First-principles data

| Crystal | Symmetry | Method | Heat of formation [eV per atom] |
|---|---|---|---|
| NdRhGe3 | I4mm | r2SCAN meta-GGA | -0.7 |